1. triclinic Ni2InGeO6 (P1, #1): r2SCAN+U magnetic moment 0.0 Bohr magnetons per atom